We ran r²SCAN on Mn3OsRu5Sn3 (#156) and found that its largest atom-resolved magnetic moment is 3.67 Bohr magnetons, its saturation magnetization is 0.00 T, its unsigned degree of spin polarisation at EF is 0.00 % and its FM stabilisation energy against the most favourable competing order is -99.1 meV per magnetic atom.
We ran r²SCAN+U on Ni2O8Si2Ti (#12) and found that its ΔEf is -2.46 eV/atom.
We ran r²SCAN on the Hf2N4YZr (10-10) surface (#194) and found that its E_vac − EF is 2.51 eV.
When PdPt3S4Sn4 (#2) is calculated with r²SCAN+rVV10, the G-modulus is 59 GPa and the tensile modulus is 154 GPa.
When ordered Mg0.5Hg0.5S (#115) is calculated with DD-r²SCANH with spin-orbit coupling, the computed bandgap is 1.70 eV.
We ran r²SCAN (on a learned potential's structures, which DFT didn't relax again where its forces were small, with any size correction from that potential's own relaxations) on InO4Pa (#15) (ion: O, by: vacancy, directions: 3) (remark: here with no correction for the supercell's size) and found that its activation barrier for oxygen vacancy migration in three dimensions is 0.58 eV.
We ran HSE06 on BeCa3O32V12 (#8) and found that its ΔEf is -2.58 eV/atom.
When BrI4KSn2 (#63) is calculated with r²SCAN, the ρ_calc is 3.87 g/cm³, the ΔE vs. competing phases is 44 meV atom⁻¹ and the energy of cohesion is 2.57 eV/atom.